Simulation summary

Formula & Case & Method & Remark & ¹¹⁵In C_Q [MHz] \\
\hline
a-InGaZnO4 at a low density of 5.53 g/cm³ & In atom (bonded to 5 O; 3.04 Å from the defect) at an O vacancy (charge 0; the missing O was bonded to 3 In and 1 Ga; nearest metals In at 2.2 Å, Ga at 2.2 Å, In at 2.4 Å, In at 2.8 Å and In at 3.0 Å) & LAK on r²SCAN geometries & such values missed their lab check, which had only other elements; a learned potential made the glass; the sign means little, as η is near 1 & 74 \\